r²SCAN run on B_Si+H near the a-SiO₂/a-InGaZnO₄ interface (model 2), 3.0 Å into the amorphous SiO2 from interface 1 (remark: one site in one model; includes a wider rearrangement of the stack; not checked against measurements) finished: reaction energy for defect passivation using H₂ molecules as source or sink of atoms, Fermi level at the middle of the amorphous InGaZnO₄ band gap (exothermic negative) = -2.33 eV
HISS run on missing zinc atom with 2 added H near the interface of amorphous HfO₂ on amorphous InGaZn₄O₇, 2.2 Å into the amorphous InGaZn4O7 from interface 1 (remark: one site in one model; the defect moves or rebonds away from this site; includes a wider rearrangement of the stack; the passivant doesn't stay bonded at the defect; not checked against measurements) finished: reaction energy for defect passivation using H₂ molecules as source or sink of atoms, Fermi level at the middle of the amorphous InGaZn₄O₇ band gap (exothermic negative) = -4.96 eV
r²SCAN run on substitutional C on the Si site with added H near the SiO₂/4H-SiC{0001} interface, 5.8 Å into the 4H-SiC from interface 1, the Si face, (0001), of 4H-SiC against SiO2 (remark: one site in one model; the passivant doesn't stay bonded at the defect; not checked against measurements) finished: passivation reaction energy Er w.r.t. H₂ molecules, with the Fermi energy at the centre of the 4H-SiC band gap (negative values exothermic) = 0.30 eV
HISS run on H-decorated In vacancy near the interface of amorphous HfO₂ on amorphous In₃GaZn₂O₈, 3.2 Å into the amorphous In3GaZn2O8 from interface 1 (remark: one site in one model; includes a wider rearrangement of the stack; not checked against measurements) finished: reaction energy for defect passivation using H₂ molecules as source or sink of atoms, Fermi level at the middle of the amorphous In₃GaZn₂O₈ band gap (exothermic negative) = -2.45 eV
HISS run on Hf on Ga's site with added H near the interface of amorphous Al2O3 on amorphous InGa3Zn2O8, 2.2 Å into the amorphous InGa3Zn2O8 from interface 1 (remark: one site in one model; not checked against measurements) finished: reaction energy for defect passivation using H₂ molecules as source or sink of atoms, Fermi level at the middle of the amorphous InGa₃Zn₂O₈ band gap (exothermic negative) = -1.85 eV
HISS run on H-decorated O vacancy near the interface of amorphous Al₂O₃ on amorphous InGaZnO₄, 2.4 Å into the amorphous InGaZnO4 from interface 1 (remark: one site in one model; a nearby site is lower; a lower state of another sort isn't counted; a lower structure may be missing; the passivant doesn't stay bonded at the defect; includes a wider rearrangement of the stack; not checked against measurements) finished: reaction energy for defect passivation using H₂ molecules as source or sink of atoms, Fermi level at the middle of the amorphous InGaZnO₄ band gap (exothermic negative) = -2.85 eV
HISS run on V_O–2H complex near the interface of a-HfO₂ on a-InGaZnO₄, 0.8 Å into the amorphous InGaZnO4 from interface 1 (remark: one site in one model; a nearby site is lower; a lower state of another sort isn't counted; includes a wider rearrangement of the stack; a lower structure may be missing; the passivant doesn't stay bonded at the defect; not checked against measurements) finished: reaction energy for defect passivation using H₂ molecules as source or sink of atoms, Fermi level at the middle of the amorphous InGaZnO₄ band gap (exothermic negative) = -3.78 eV
r²SCAN run on C on Si's site with added H near the interface of SiO2 on Si(001), 3.8 Å into the Si from interface 1 (remark: one site in one model; not checked against measurements) finished: passivation reaction energy ΔEr (products minus reactants, H₂ molecules as the atom reservoir, EF at mid-gap of Si) = 0.27 eV